Computed values

CaSb$_{4}$ (P2$_{1}$/c); HSE06 hybrid DFT; heat of formation: -0.4 eV atom⁻¹
PdPbF6 (R-3m); N12; heat of formation: -1.8 eV atom⁻¹
PdInF6 (P-1); AM05 (remark: doubtful: it includes the strain energy of another functional's geometry); heat of formation: -1.8 eV atom⁻¹
RuBaO$_{4}$ (I4$_{1}$/amd); SCAN (remark: doubtful: it includes the strain energy of another functional's geometry); heat of formation: -1.8 eV atom⁻¹
GaAlRb$_{2}$S$_{4}$ (C2); r2SCAN meta-GGA; heat of formation: -1.4 eV atom⁻¹
ScZrB$_{4}$ (P6/mmm); BEEF-vdW; heat of formation: -0.9 eV atom⁻¹
Nb$_{2}$Ti$_{2}$B$_{3}$ (R$\bar{3}$m); DFT (PBEsol); heat of formation: -0.3 eV atom⁻¹
NiCs$_{2}$BrCl$_{5}$ (I4mm); DFT (PBEsol); heat of formation: -1.2 eV atom⁻¹